DFT results

Task: estimate the HSE result for a silicon substitutional on carbon (Si_C) in calcite CaCO3 (on 1 of 8 sublattice sites).
Answer: a 5.057 Å, c 17.08 Å, ⟨d⟩ from the doped site to its 3 NNs 1.557 Å and volume change per atom 1.714 %

Q: What does HSE give for the (110) surface plane of WZrBaN4 (space group P21/m) (slab thickness = 8.0 Å) (remark: doubtful: the cells may differ in a second way, such as a distortion that only some of them made, so their differences needn't come from the stated change)?
A: The surface formation energy is 0.81 J/m2.

Q: What does GGA-PBEsol give for AcHO2 (space group P21/m)?
A: The lowest zone-center optical phonon frequency (negative if imaginary) is -257.2 cm^-1.

Q: What does MACE-MPA-0 (machine-learned potential) give for ZrHfN2 (space group Pmmn)?
A: The atomic volume is 11.9 Å^3/atom.

Task: estimate the AM05 result for the (010) surface plane of CuScBaSe3 (space group P21/m) (slab thickness = 6.0 Å).
Answer: ionization potential 4.21 eV

Task: estimate the HSE result for a neutral sulfur-on-manganese antisite defect (S_Mn) in Mn2SCl2 (space group C2/m) (supercell of 30 atoms).
Answer: computed largest eigenvalue gap in the neighborhood of the Fermi level 1.770 eV, computed energy separation between the highest filled and lowest empty states 0.515 eV, total spin moment ms of the cell 5 μB and largest on-site spin moment 4.516 μB

Q: What does r²SCAN+SOC give for a neutral Pt-on-Mg antisite in Mg3Y3IrPt2 (space group P31m) (27-atom cell, from the pure elements) (remark: doubtful: it includes the strain energy of another functional's geometry)?
A: The energy of formation is -0.46 eV.

Q: What does GGA-PBEsol give for Pb6S2TeSe3 (space group Cm)?
A: The D_calc is 8.190 g/cm³, the mean nearest-neighbour (NN) spacing is 3.014 Å, the a is 22.37 Å, the lattice constant b is 4.309 Å, the c is 7.457 Å and the angle between the a and c axes of the conventional cell is 109.4 °.